Simulation summary

At the r2SCAN+rVV10 level, tetragonal P42/nmc HfO₂ with La and Ta substituting 6.25% and 6.25% of the cations, respectively (epitaxially strained to the (001) plane of the polar phase at -2% biaxial strain, in its own lowest-energy orientation, single Hf₂₈La₂Ta₂O₆₄ SQS) (remark: the tetragonal cell is distorted, and is tetragonal only on average) shows a mass density of 10.246 g cm⁻³ and an effective phonon frequency of the polar modes of 250 cm^-1.
At the r2SCAN+rVV10 level, wz-Al₀.₆₇Sc₀.₃₃N with a cation-site Lu concentration of 4.17% (relaxed lattice parameters and positions (zero stress), one Al₃₀Sc₁₆Lu₂N₄₈ SQS, no configurational averaging) shows a mass density of 3.767 g cm⁻³, an effective frequency of polar phonons polarized perpendicular to c of 604 cm^-1 and an effective frequency of polar phonons polarised along c of 478 cm^-1.
At the r2SCAN+rVV10 level, tetragonal (P42/nmc) Hf0.5Zr0.5O2 with Sr on 6.25% of the cation sites and compensating vacancies on 3.12% of the O sites (clamped to the polar phase's (111) plane at -2% biaxial strain, in its own lowest orientation, one quasi-random Hf15Zr15Sr2O62 cell) (remark: the tetragonal cell is distorted, and is tetragonal only on average) shows a mass density of 8.059 g cm⁻³ and an effective phonon frequency of the polar modes of 265 cm^-1.
According to r2SCAN+rVV10, tetragonal (P42/nmc) HfO2 with In on 3.12% of the cation sites and Ta on 3.12% of the cation sites (stress-free, one quasi-random Hf30InTaO64 cell) has a mass density of 10.468 g cm⁻³.
According to r2SCAN+rVV10, the P21/c monoclinic phase of ZrO₂ with La dopants at 6.25% of cation sites and charge-neutralizing O vacancies at 1.56% of sites (epitaxially strained to the (001) plane of the polar phase at +2% biaxial strain, in its own lowest-energy orientation, single Zr₃₀La₂O₆₃ SQS) has a mass density of 5.816 g cm⁻³ and an effective phonon frequency of the polar modes of 330 cm^-1.
According to GGA-PBEsol, amorphous-phase NbSi₂ (melt-quench model) (remark: a learned potential made the glass) has a mass density of 5.32 g cm⁻³ and a volume change from the P6222 crystal with as many atoms (uncertain by 0.5 points or more) of 7.3 %.
According to r2SCAN+rVV10, wurtzite GaN alloyed with Mg and Ge at 4.17% and 4.17% of the cation sites, respectively (relaxed lattice parameters and positions (zero stress), one Ga₄₄Mg₂Ge₂N₄₈ SQS, no configurational averaging) has a mass density of 5.999 g cm⁻³, an effective frequency of polar phonons polarized perpendicular to c of 555 cm^-1 and an effective frequency of polar phonons polarised along c of 532 cm^-1.
At the r2SCAN+rVV10 level, sub-stoichiometric tetragonal Hf₀.₅Zr₀.₅O₂ (P42/nmc) with 1.56% uncompensated vacancies on O sites (relaxed lattice parameters and positions (zero stress), one Hf₁₆Zr₁₆O₆₃ SQS, no configurational averaging) shows a mass density of 8.320 g cm⁻³ and an effective phonon frequency of the polar modes of 177 cm^-1.
At the r2SCAN+rVV10 level, Sc-doped, O-deficient tetragonal Hf₀.₅Zr₀.₅O₂ (P42/nmc) with Sc on 12.5% of cation sites and compensating vacancies on 3.12% of O sites (relaxed lattice parameters and positions (zero stress), one Hf₁₄Zr₁₄Sc₄O₆₂ SQS, no configurational averaging) shows a mass density of 7.811 g cm⁻³ and an effective phonon frequency of the polar modes of 217 cm^-1.
According to r2SCAN+rVV10, ZrO₂:Al (Pca2₁, 6.25% cation-site substitution, 1.56% of O sites vacant for charge balance) ((111) film, biaxial strain ε = +2%, one quasi-random cation arrangement in a Zr₃₀Al₂O₆₃ cell) (remark: the polar phase is strongly distorted) has a mass density of 5.763 g cm⁻³ and an effective phonon frequency of the polar modes of 273 cm^-1.
According to r2SCAN+rVV10, ZrO₂:Y (Pca2₁, 6.25% cation-site substitution, 1.56% of O sites vacant for charge balance) ((001) film, biaxial strain ε = +1%, one quasi-random cation arrangement in a Zr₃₀Y₂O₆₃ cell) has a mass density of 5.861 g cm⁻³ and an effective phonon frequency of the polar modes of 289 cm^-1.
According to r2SCAN+rVV10, tetragonal HfO₂:Ce (P42/nmc, Ce at 12.5% of cations) (epitaxially strained to the (111) plane of the polar phase at +2% biaxial strain, in its own lowest-energy orientation, single Hf₂₈Ce₄O₆₄ SQS) (remark: the tetragonal cell is distorted, and is tetragonal only on average) has a mass density of 9.880 g cm⁻³ and an effective phonon frequency of the polar modes of 246 cm^-1.
According to GGA-PBEsol, Al randomly substituted for Ni in cubic nickel monoaluminide (Pm3̄m, cubic) (concentration 12% on the nickel sublattice, 6.1 per 100 sites overall) has a ρ of 5.58 g cm⁻³ and a ΔV/V_0 vs. the defect-free crystal with equal site count (uncertainty ≥ 0.5 percentage points) of 4.2 %.
According to rev-vdW-DF2, solid Ti(C10H21N3)(C5H5)2 (C10H21N3 has SMILES CC(C)N=C([N-]C(C)C)[N-]C(C)C) (molecular crystal, space group P21/c, 4 formula units per primitive cell) (remark: the crystal's bond lengths may be wrong, to judge by measurements) has a ρ of 1.252 g cm⁻³ and a cell edge length parallel to the unique axis of 8.448 Å.
According to r2SCAN+rVV10, the P21/c monoclinic phase of ZrO₂ with Er dopants at 12.5% of cation sites and charge-neutralizing O vacancies at 3.12% of sites (relaxed lattice parameters and positions (zero stress), one Zr₂₈Er₄O₆₂ SQS, no configurational averaging) has a mass density of 6.139 g cm⁻³ and an effective phonon frequency of the polar modes of 338 cm^-1.
At the GGA-PBEsol level, H atoms dispersed at random in the lattice interstices of tetragonal molybdenum disilicide (I4/mmm, tetragonal) (c = 3.2/100 per lattice site) shows a ρ of 6.30 g cm⁻³ and a ΔV/V_0 vs. the defect-free crystal with equal site count (uncertainty ≥ 0.5 percentage points) of 0.7 %.
At the r2SCAN+rVV10 level, polar orthorhombic (Pca21) ZrO₂ with Sr on 3.12% of the cation sites and W on 3.12% of the cation sites (relaxed lattice parameters and positions (zero stress), one Zr₃₀SrWO₆₄ SQS, no configurational averaging) shows a mass density of 6.123 g cm⁻³ and an effective phonon frequency of the polar modes of 295 cm^-1.
According to r2SCAN+rVV10, the P21/c monoclinic phase of Hf₀.₅Zr₀.₅O₂ with Ca dopants at 6.25% of cation sites and charge-neutralizing O vacancies at 3.12% of sites (epitaxially strained to the (111) plane of the polar phase at 0% biaxial strain, in its own lowest-energy orientation, single Hf₁₅Zr₁₅Ca₂O₆₂ SQS) (remark: the monoclinic phase is strongly distorted) has a mass density of 7.499 g cm⁻³ and an effective phonon frequency of the polar modes of 291 cm^-1.
According to RPBE on rescaled r2SCAN cells, amorphous Cu50Zr50 (without spin) (remark: not checked against measurements; a learned potential made the glass) has a mass density of 7.07 g cm⁻³.
At the r2SCAN+rVV10 level, the P21/c monoclinic phase of Hf₀.₅Zr₀.₅O₂ with N dopants at 3.12% of anion sites and charge-neutralizing O vacancies at 1.56% of sites (epitaxially strained to the (001) plane of the polar phase at 0% biaxial strain, in its own lowest-energy orientation, single Hf₁₆Zr₁₆O₆₁N₂ SQS) shows a mass density of 7.996 g cm⁻³ and an effective phonon frequency of the polar modes of 352 cm^-1.
According to r2SCAN+rVV10, HfO₂:Al (Pca2₁, 6.25% cation-site substitution, 1.56% of O sites vacant for charge balance) ((111) film, biaxial strain ε = -2%, one quasi-random cation arrangement in a Hf₃₀Al₂O₆₃ cell) (remark: the polar phase is strongly distorted) has a mass density of 10.222 g cm⁻³ and an effective phonon frequency of the polar modes of 274 cm^-1.
At the r2SCAN+rVV10 level, orthorhombic Pca2_1 Hf₀.₅Zr₀.₅O₂ with La and Al on 3.12% and 3.12% of the cation sites and compensating V_O on 1.56% of the O sites (relaxed lattice parameters and positions (zero stress), one Hf₁₅Zr₁₅LaAlO₆₃ SQS, no configurational averaging) shows a mass density of 8.080 g cm⁻³ and an effective phonon frequency of the polar modes of 303 cm^-1.
At the r2SCAN+rVV10 level, polar orthorhombic (Pca21) Hf0.5Zr0.5O2 with C on 3.12% of the cation sites (stress-free, one quasi-random Zr16Hf15CO64 cell) shows a mass density of 8.001 g cm⁻³ and an effective phonon frequency of the polar modes of 314 cm^-1.
At the GGA-PBEsol level, random vacancies on the Hf sublattice of cubic hafnium nitride (Fm3̄m, cubic) (concentration 6% on the hafnium sublattice, 2.9 per 100 sites overall) shows a ρ of 13.5 g cm⁻³ and a ΔV/V_0 vs. the defect-free crystal with equal site count (uncertainty ≥ 0.5 percentage points) of -0.7 %.